{"formula": "a-SiCN:H (39 at.% H, Si36N22C28H54)", "case": "one H2 molecule, at one cell's lowest site, centred 2.61 Å from the nearest atom of the undisturbed glass, closest contact H to H 2.62 Å", "xc": "rev-vdW-DF2 on r²SCAN+rVV10 geometries", "remark": "not checked against measurements; the glass is a bond-switching model", "solution energy (from the free gas, negative if bound) [eV]": -0.13}
{"formula": "Au dissolved interstitially in a-Si:H with 10% H", "case": "charge +1, Fermi level at mid-gap, mean over cells' lowest sites", "xc": "r2SCAN", "remark": "not checked against measurements; a learned potential made the glass; the glass settled further in some cells", "solution energy (against bulk Au) [eV]": -0.16, "solution energy (against a free Au atom) [eV]": -3.59}
{"formula": "Ti2N", "sg": "P42/mnm", "case": "V_Ti–H complex, H next to 3 Ti and 1 N, including the vacancy's formation, H taken from H2 gas, removed Ti referred to the pure element", "xc": "PBEsol on rescaled r²SCAN geometries", "remark": "not checked against measurements", "solution energy (without zero-point energy) [eV]": 3.09, "solution energy (with zero-point energy from r2SCAN) [eV]": 3.14}
{"formula": "Tl-atom interstitial in amorphous SiCN:H film material with hydrogen concentration of 39 at.%", "case": "charge 0, mean over cells' lowest sites", "xc": "r2SCAN", "remark": "not checked against measurements; the glass is a bond-switching model", "solution energy (against bulk Tl) [eV]": 1.44, "solution energy (against a free Tl atom) [eV]": -0.64}
{"formula": "MoP", "sg": "P-6m2", "case": "Ru atom occupying a Mo lattice site (Ru_Mo), rich limits set by the pure elements or spontaneous vacancies, ignoring other compounds", "xc": "RPBE on r²SCAN geometries", "remark": "not checked against measurements", "solution energy (Mo-rich, Ru from bulk Ru) [eV]": 0.84, "solution energy (P-rich, Ru from bulk Ru) [eV]": -0.41}
{"formula": "Fe", "sg": "Im-3m", "case": "one carbon atom captured by a single vacancy, ferromagnetic, C next to 5 Fe, including the vacancy's formation, C taken from diamond", "xc": "r²SCAN on rescaled RPBE geometries", "remark": "not checked against measurements; this functional tends to overestimate metals' moments", "solution energy (without zero-point energy) [eV]": 2.29}
{"formula": "amorphous HfSiO4", "case": "one Ar atom, at one cell's lowest site, centred 3.01 Å from the nearest atom of the undisturbed glass, closest contact Ar to O 3.07 Å", "xc": "r²SCAN on r²SCAN+rVV10 geometries", "remark": "not checked against measurements; a learned potential made the glass", "solution energy (from the free gas, negative if bound) [eV]": 0.01}
{"formula": "TiSi2", "sg": "Fddd", "case": "Mg atom occupying a Si lattice site (Mg_Si)", "xc": "RPBE on r²SCAN geometries", "remark": "not checked against measurements", "solution energy (against bulk Mg and bulk Si) [eV]": 1.55}
{"formula": "Rh-atom interstitial in amorphous SiCN:H film material with hydrogen concentration of 39 at.%", "case": "charge +2, Fermi level at mid-gap, mean over cells' lowest sites", "xc": "DD-PBE0 on r²SCAN geometries", "remark": "not checked against measurements; the glass is a bond-switching model; the glass settled further in some cells", "solution energy (against a free Rh atom) [eV]": -0.46}
{"formula": "extra Cu atom in OSG (SiCOH) in which one quarter of the bridges are CH2", "case": "charge 0, mean over cells' lowest sites", "xc": "r²SCAN+rVV10 on r²SCAN geometries", "remark": "not checked against measurements; the glass is a bond-switching model", "solution energy (against bulk Cu) [eV]": 3.19, "solution energy (against a free Cu atom) [eV]": -0.95}
{"formula": "BPSG dielectric containing three boron and two phosphorus atoms per 14 silicon atoms (represented by Si28B6P4O75)", "case": "one NH3 molecule, at one cell's lowest site, centred 2.2 Å from the nearest atom of the undisturbed glass, closest contact N to B 1.69 Å", "xc": "r²SCAN+rVV10", "remark": "not checked against measurements; the glass is a bond-switching model; a structure isn't fully relaxed", "solution energy (from the free gas, negative if bound) [eV]": -0.98, "zero-point correction to the solution energy [eV]": 0.18}
{"formula": "TiB2", "sg": "P6/mmm", "case": "H trapped at a vacancy of B, H next to 1 B, including the vacancy's formation, H taken from H2 gas, removed B referred to the pure element", "xc": "r2SCAN", "remark": "not checked against measurements", "solution energy (without zero-point energy) [eV]": 3.05, "solution energy (with zero-point energy) [eV]": 3.11}
{"formula": "Ni", "sg": "Fm-3m", "case": "one carbon atom captured by a single vacancy, ferromagnetic, C next to 6 Ni, including the vacancy's formation, C taken from CH4 with release of H2", "xc": "RPBE", "remark": "not checked against measurements", "solution energy (without zero-point energy) [eV]": 3.30, "solution energy (with zero-point energy) [eV]": 2.77}
{"formula": "Ta2N", "sg": "P-31m", "case": "Ru atom occupying a Ta lattice site (Ru_Ta), rich limits set by the pure elements or spontaneous vacancies, ignoring other compounds", "xc": "PBEsol on r²SCAN geometries", "remark": "not checked against measurements", "solution energy (Ta-rich, Ru from bulk Ru) [eV]": 2.20, "solution energy (N-rich, Ru from bulk Ru) [eV]": 0.62}
{"formula": "single Zn impurity atom in low-density glassy SiO2", "case": "charge +2, Fermi level at mid-gap, mean over cells' lowest sites", "xc": "HSE06 on r²SCAN geometries", "remark": "not checked against measurements; the glass is a bond-switching model", "solution energy (against a free Zn atom) [eV]": 1.43}
{"formula": "an extra In atom in amorphous Si4O5N2", "case": "charge +1, Fermi level at mid-gap, mean over cells' lowest sites", "xc": "DD-PBE0 on r²SCAN geometries", "remark": "not checked against measurements; a learned potential made the glass", "solution energy (against a free In atom) [eV]": -1.76}
{"formula": "additional Al atom in organosilicate glass (SiCOH) containing one CH3 group for every three Si", "case": "charge 0, mean over cells' lowest sites", "xc": "r2SCAN", "remark": "not checked against measurements; the glass is a bond-switching model", "solution energy (against bulk Al) [eV]": 2.06, "solution energy (against a free Al atom) [eV]": -1.53}
{"formula": "Al3Sc", "sg": "Pm-3m", "case": "Mg on Al's site, rich limits set by the pure elements or spontaneous vacancies, ignoring other compounds", "xc": "RPBE on r²SCAN geometries", "remark": "not checked against measurements", "solution energy (Al-rich, Mg from bulk Mg) [eV]": 0.45, "solution energy (Sc-rich, Mg from bulk Mg) [eV]": -0.13}
{"formula": "extra Cs atom in amorphous fluorosilicate glass (SiOF) with 7% F", "case": "charge +1, Fermi level at mid-gap, mean over cells' lowest sites", "xc": "PBEsol on r²SCAN geometries", "remark": "not checked against measurements; the glass is a bond-switching model", "solution energy (against bulk Cs) [eV]": -2.56, "solution energy (against a free Cs atom) [eV]": -3.34}
{"formula": "extra Mg atom in porous OSG (SiCOH) with CH3:Si = 2:3", "case": "charge +2, Fermi level at mid-gap, mean over cells' lowest sites", "xc": "r²SCAN+rVV10 on r²SCAN geometries", "remark": "not checked against measurements; the glass is a bond-switching model", "solution energy (against bulk Mg) [eV]": 0.62, "solution energy (against a free Mg atom) [eV]": -1.19}
{"formula": "AuAl2", "sg": "Fm-3m", "case": "interstitial C atom (C_i), most stable site, C next to 4 Al and 1 Au, C taken from diamond", "xc": "RPBE on rescaled r²SCAN geometries", "remark": "not checked against measurements", "solution energy (without zero-point energy) [eV]": 3.09}
{"formula": "V2AlC", "sg": "P63/mmc", "case": "Si on C's site", "xc": "RPBE on r²SCAN geometries", "remark": "not checked against measurements", "solution energy (against bulk Si and diamond) [eV]": 3.86}
{"formula": "NiSi", "sg": "Pnma", "case": "Mn on Si's site, rich limits set by the pure elements or spontaneous vacancies, ignoring other compounds", "xc": "r2SCAN", "remark": "not checked against measurements", "solution energy (Ni-rich, Mn from bulk Mn) [eV]": -0.15, "solution energy (Si-rich, Mn from bulk Mn) [eV]": 0.80}
{"formula": "Cs_i in amorphous InGaZnO4", "case": "charge +1, Fermi level at mid-gap, mean over cells' lowest sites", "xc": "r2SCAN", "remark": "not checked against measurements; a learned potential made the glass", "solution energy (against bulk Cs) [eV]": -1.26, "solution energy (against a free Cs atom) [eV]": -1.93}